{"formula": "AuLa2Si", "sg": "Pmmm", "xc": "DFT-r2SCAN", "energy of formation [eV per atom]": -0.73}
{"formula": "GaAu3Ba", "sg": "I4mm", "xc": "r²SCAN+SOC", "energy of formation [eV per atom]": -0.61}
{"formula": "ordered Ga0.8Al0.2P0.4As0.6", "sg": "R3m", "xc": "optB86b-vdW", "remark": "doubtful: it includes the strain energy of another functional's geometry", "energy of formation [eV per atom]": -0.39}
{"formula": "Rh3Sb", "sg": "I4/mmm", "xc": "PET-OMat-S (machine-learned potential)", "energy of formation [eV per atom]": -0.19}
{"formula": "ScTiB4", "sg": "P6/mmm", "xc": "DFT-PBEsol", "energy of formation [eV per atom]": -1.01}
{"formula": "ordered Ge0.5Sn0.5VC", "sg": "P3m1", "xc": "DFT-PBEsol", "remark": "doubtful: the cells may be in different spin or electronic states, so their differences needn't come from the stated change", "energy of formation [eV per atom]": 0.68}
{"formula": "Sc2CO", "sg": "R-3m", "xc": "MACE-MPA-0 (machine-learned potential)", "energy of formation [eV per atom]": -1.83}
{"formula": "WSTe", "sg": "C2/m", "xc": "DFT-HSE06", "remark": "doubtful: it includes the strain energy of another functional's geometry", "energy of formation [eV per atom]": -0.21}
{"formula": "MgCdZnTe3", "sg": "P63mc", "xc": "DFT-PBEsol", "energy of formation [eV per atom]": -0.51}
{"formula": "SnCuNb", "sg": "P63/mmc", "xc": "DFT (LDA)", "remark": "doubtful: it includes the strain energy of another functional's geometry", "energy of formation [eV per atom]": -0.03}
{"formula": "KLiGa2S4", "sg": "I-4", "xc": "GAM", "energy of formation [eV per atom]": -0.88}
{"formula": "CuAg2RbS2", "sg": "I4/mmm", "xc": "DFT-PBEsol", "energy of formation [eV per atom]": -0.32}
{"formula": "AlLa2Ge", "sg": "Amm2", "xc": "MACE-MPA-0 (machine-learned potential)", "energy of formation [eV per atom]": -0.67}
{"formula": "CsY2TlSe4", "sg": "P-6m2", "xc": "DFT-HSE06", "energy of formation [eV per atom]": -1.77}
{"formula": "W4VZr", "sg": "F-43m", "xc": "DFT-HSE06", "remark": "doubtful: it includes the strain energy of another functional's geometry", "energy of formation [eV per atom]": 0.18}
{"formula": "Hf3ZrSe5Te3", "sg": "P3m1", "xc": "DFT-HSE06", "remark": "doubtful: it includes the strain energy of another functional's geometry", "energy of formation [eV per atom]": -1.33}